Q: What does HSE06 give for rhombohedral ZnHg3Se2Te2(11-20) (space group R3m) (6.6 Å film)?
A: The CBM depth below vacuum is 4.0 eV.

Task: estimate the PBEsol result for monoclinic BiSO3F(010) (space group P2_1/m) (3.5 Å film).
Answer: CBM depth below vacuum 4.2 eV

Task: estimate the HISS result for rhombohedral TaKO3(11-20) (space group R-3) (10.9 Å film).
Answer: CBM depth below vacuum 1.3 eV

Q: What does r2SCAN give for a neutral Ac vacancy in a sheet of AcFBrI (36-atom cell) (remark: doubtful)?
A: The CBM depth below vacuum is 6.0 eV.